Ti2VSnSe8 (space group P3m1) was studied in rev-vdW-DF2, where its net magnetization equals 0.1 μ_B/atom.
BaSrPt$_{2}$Zn$_{3}$ (space group Cm) was studied in HSEsol, where its calculated E$_{gap}$ equals 0.0 eV.
Within DFT-PBEsol, Co$_{3}$IrGe$_{4}$ (space group C2/m) (remark: without LO-TO splitting) is found to have a top zone-centre optical mode of 324 cm⁻¹.
Li2HgSiSSe3 (space group Cm) was studied in DFT-PBEsol, where its calculated smallest direct gap equals 1.468 eV.
Within DFT-HSE06, Ba$_{4}$AgAu$_{2}$Bi (space group R3m) (R3m ordering, 50% unlike pairs) is found to have a density of states within about 0.4 eV of the Fermi energy of 0.530 states/eV per atom.
AgCo$_{4}$Ni$_{3}$ (space group P3m1) (biaxial ε$_{∥}$ = -2.25%, (0001) plane) was studied in MACE-MPA-0 (machine-learned potential), where its cell volume per atom equals 11 A^3/atom.
Within DFT-PBEsol, Cs$_{5}$AgAs$_{2}$ (space group R$\bar{3}$m) is found to have a Debye temperature Θ$_{D}$ from the average sound velocity of 110.9 K.
ZrTe$_{5}$ (space group Cmcm) (-0.75% uniaxial deformation along [001]) was studied in PET-MAD-S 1.6+D3(BJ) (machine-learned potential), where its strain energy equals 0.286 meV per atom and its longitudinal stress in uniaxial tension (+) or compression (−) equals -0.381 GPa.
ScFeC$_{2}$ (space group Amm2) was studied in DFT-PBEsol, where its lowest zone-centre optic mode frequency (negative when imaginary) equals 237.8 cm⁻¹.
La$_{2}$ScSn$_{2}$ (space group Immm) was studied in r²SCAN+D3(BJ)-ATM, where its cell volume per atom equals 30 A^3/atom.
Within DFT-r2SCAN, Mo$_{4}$Co$_{3}$Ni$_{3}$ (space group P3m1) is found to have a density of states within about 0.2 eV of the Fermi energy of 0.875 states/eV per atom, an electron spin polarization in an energy window around E$_{F}$ of -31.91 % and a highest spin moment of any atom of 2.001 μ_B.
Within BEEF-vdW, IrCo11 (space group P-62m) is found to have a net magnetization of 1.6 μ_B/atom.
C$_{7}$H$_{13}$ClN$_{2}$O$_{5}$ (space group P2$_{1}$/c) (shear strain of +2.4% between the [001] and [010] directions) was studied in rVV10, where its strain energy equals 0.082 meV per atom and its shear component of the stress tensor equals 0.077 GPa.
POCl$_{3}$ (space group Pmn2$_{1}$) (at 1.5 GPa) was studied in GW (G0W0@HSE06), where its strong-absorption onset (α = 10 μm⁻¹) equals 8.920 eV, its spectral reflectance at 589 nm equals 5.121 %, its optical constant n at 589 nm equals 1.585, its k (589 nm) equals 0.000, its optical constant n at 193 nm equals 1.705 and its k (193 nm) equals 0.000.
InAl5P6 (space group C222) was studied in GFN1-xTB (tight binding), where its lowest zone-centre optic mode frequency (negative when imaginary) equals 77.85 cm⁻¹.
A 2D form of ordered PbS$_{0.5}$Se$_{0.5}$ (biaxial in-plane strain ε = +1.6%) was studied in DFT-r2SCAN, where its strain energy equals 4.357 meV per atom and its mean in-plane stress (σ$_{xx}$ + σ$_{yy}$)/2 (negative in compression) equals 0.923 N/m.
C$_{4}$H$_{12}$CuN$_{2}$O$_{4}$ (space group P2$_{1}$/c) (at 2 GPa) was studied in optB86b-vdW+U, where its highest spin moment of any atom equals 0.678 μ_B.
RuAl2 (space group I4/mmm) (+2% uniaxial strain along [110]) was studied in PET-OMAD-S+D3(BJ) (machine-learned potential), where its cell volume per atom equals 13 A^3/atom.
Within SevenNet-l3i5 (machine-learned potential), ZrPd2In (space group Fm-3m) is found to have a K$_{0}$ of 144 GPa.
Within DFT-r2SCAN, stannite Cu$_{2}$CdSiTe$_{4}$ (space group I$\bar{4}$2m) (biaxial ε$_{∥}$ = -2.4%, (110) plane) is found to have an electron band mass of 0.19 mₑ.
Within DFT-HSE06, K$_{2}$TaAlO$_{6}$ (space group Fm$\bar{3}$m) (-4.5% uniaxial deformation along [001]) is found to have a cell volume per atom of 12 A^3/atom.
Ba$_{3}$Al$_{2}$O$_{6}$ (space group I4/mmm) was studied in DFT-r2SCAN, where its reciprocal of the direction-averaged inverse hole effective mass equals 1.151 mₑ.
Within v2-sregTM, SrZn$_{3}$Ga (space group I4mm) is found to have a density of states within about 0.2 eV of the Fermi energy of 0.448 states/eV per atom.
Within DFT-HSE06, BaLa$_{2}$O$_{4}$ (space group Cmcm) (+1.5% uniaxial deformation along [100]) is found to have a calculated smallest direct gap of 3.939 eV.